Cd₅HgSe₆ (Cm, #8), +1.2% uniaxial strain parallel to [100] by SevenNet-l3i5+D3(BJ) (machine-learned potential) => mean atomic volume 29.0 A^3/atom
La₂ScAlO₆ (P4/mmm, #123), at the lattice parameters of La₂LuAlO₆ by LAK => calculated VBM–CBM gap 3.20 eV
Ti₃VO₈ (Cm, #8), +0.5% isotropic strain within the (001) plane by MACE-MPA-0 (machine-learned potential) => strain energy per atom 0.357 meV/atom, mean biaxial stress (tension positive) 0.985 GPa
Ga₃NAs₂ (I4̄m2, #119) by DFT-PBE => mean atomic volume 19.2 A^3/atom